Calculated properties

## rhombohedral GaIrMgSr [R3m]
DFT-PBEsol results
elastic constant C33: 45.24 GPa
elastic constant C44: 23.70 GPa
Drude plasma energy (mean over directions): 4.447 eV
Drude plasma energy (in the basal plane): 5.275 eV
Drude plasma energy (along c): 1.917 eV
resistivity times mean free path, ρλ (mean over directions): 15.69 10⁻¹⁶ Ω m²

## hexagonal PdNbGe [P6_3/mmc]
DFT-HSE06 results
elastic constant C33: 282.0 GPa
elastic constant C44: 57.43 GPa
Poisson's ratio (Hill average): 0.347
longitudinal speed of sound in a polycrystal: 5.426 km/s
transverse speed of sound in a polycrystal: 2.623 km/s
elastic Debye temperature: 350.6 K

## tetragonal ordered W1.5Mo1.5Pt [P-4m2]
DFT-PBEsol results
elastic constant C33: 403.2 GPa
elastic constant C44: 190.4 GPa
Poisson's ratio (Hill average): 0.313
longitudinal speed of sound in a polycrystal: 5.347 km/s
transverse speed of sound in a polycrystal: 2.791 km/s
elastic Debye temperature: 374.9 K

## CuZr2Sb3 [P-4m2]
DFT-r2SCAN results
elastic constant C33: 165.2 GPa
elastic constant C44: 36.81 GPa
Poisson's ratio (Hill average): 0.292
longitudinal speed of sound in a polycrystal: 4.570 km/s
transverse speed of sound in a polycrystal: 2.478 km/s
elastic Debye temperature: 292.9 K

## trigonal Zn2Cu2ZrSr [P-3m1]
DFT-PBEsol results
elastic constant C33: 96.65 GPa
elastic constant C44: 14.08 GPa
Drude plasma energy (mean over directions): 4.227 eV
Drude plasma energy (in the basal plane): 5.000 eV
resistivity times mean free path, ρλ (mean over directions): 13.93 10⁻¹⁶ Ω m²
resistivity times mean free path, ρλ (in the basal plane): 10.23 10⁻¹⁶ Ω m²

## PtAgCu3 [R3m]
DFT-PBEsol results
elastic constant C33: 276.8 GPa
elastic constant C44: 44.04 GPa
Poisson's ratio (Hill average): 0.335
longitudinal speed of sound in a polycrystal: 4.640 km/s
transverse speed of sound in a polycrystal: 2.309 km/s
elastic Debye temperature: 325.4 K

## Y3AgZn2 [P4/mmm]
DFT-PBEsol results
elastic constant C33: 100.7 GPa
elastic constant C44: 41.26 GPa
Drude plasma energy (mean over directions): 3.176 eV
Drude plasma energy (in the basal plane): 3.362 eV
Drude plasma energy (along c): 2.767 eV
resistivity times mean free path, ρλ (mean over directions): 17.25 10⁻¹⁶ Ω m²

## tetragonal CuCsC2 [P4/mmm]
DFT-HSE06 results
elastic constant C33: 250.9 GPa
elastic constant C44: 1.10 GPa
Poisson's ratio (Hill average): 0.302

## rhombohedral SnK2TeO6 [R3]
DFT-PBEsol results
elastic constant C33: 83.95 GPa
elastic constant C44: 22.72 GPa
Poisson's ratio (Hill average): 0.296
longitudinal speed of sound in a polycrystal: 4.956 km/s
transverse speed of sound in a polycrystal: 2.666 km/s
elastic Debye temperature: 355.3 K

## tetragonal AgCuCaSi2 [I-4m2]
DFT-PBEsol results
elastic constant C33: 181.6 GPa
elastic constant C44: 55.33 GPa
Drude plasma energy (mean over directions): 5.544 eV
Drude plasma energy (in the basal plane): 5.230 eV
Drude plasma energy (along c): 6.123 eV
resistivity times mean free path, ρλ (mean over directions): 14.12 10⁻¹⁶ Ω m²

## trigonal NbTaHfC3 [P-3m1]
DFT-PBEsol results
elastic constant C33: 552.5 GPa
elastic constant C44: 251.4 GPa
Poisson's ratio (Hill average): 0.205
longitudinal speed of sound in a polycrystal: 7.108 km/s
transverse speed of sound in a polycrystal: 4.328 km/s
elastic Debye temperature: 633.3 K

## rhombohedral MoWTaN3 [R3]
DFT-PBEsol results
elastic constant C33: 780.2 GPa
elastic constant C44: 164.0 GPa
Poisson's ratio (Hill average): 0.274
longitudinal speed of sound in a polycrystal: 6.904 km/s
transverse speed of sound in a polycrystal: 3.853 km/s
elastic Debye temperature: 589.0 K